Compound, Symmetry, Method, Result
AgBiFe2O6(O2), P1, HSE06, calculated band gap 0.83 eV
Hf3PdAl3Si2, P-62m, r2SCAN, "electrons per atom (filled shells, Si 3p) 2.9; band centre from the Fermi level (filled shells, Si 3p) -4.01 eV"
Sr2MgReN4, P21/m, HSE06, calculated band gap 0.69 eV
ThRh2, P63/mmc, r2SCAN, resistivity times mean free path along worst axis 52.0 ×10⁻¹⁶ Ω m²
CaRh2B2, Fddd, r2SCAN, colour CIELAB (L*) 76; colour CIELAB (a*) -4; colour CIELAB (b*) 3; colour CIELAB (C*) 5
AgTeI3, P1, r2SCAN+rVV10, "electrons per atom (filled shells, Ag 4d) 9.9; band centre from the valence band top (filled shells, Ag 4d) -3.01 eV; electrons per atom (filled shells, Te 5s) 1.9; band centre from the valence band top (filled shells, Te 5s) -11.33 eV; electrons per atom (filled shells, Te 5p) 3.7; band centre from the valence band top (filled shells, Te 5p) -3.26 eV"
NaZnCrO4, I-4, r2SCAN+U, site moments (Cr) 0.81 μB
Mg3PtZn, Pmmn, r2SCAN, formation energy -0.46 eV per atom
Tl2Pb2NpO6, C2/m, r2SCAN, hole mass (at 6° from a) 15 m_e
Fe3NiRh4, Pmmm, r2SCAN, mean Bader basin volume (Fe) 10.1 Å³; mean Bader basin volume (Ni) 10.8 Å³; mean Bader basin volume (Rh) 16.1 Å³
CaNiF6, R-3, HSE06, calculated band gap 4.41 eV
SrSbAs, P21/m, r2SCAN+rVV10, sunlight absorbed by an opaque piece 54 %; daylight through a 10 nm film 48 %; width of hyperbolic range 0.09 eV; mean interband ε2 from 800 to 2500 nm 22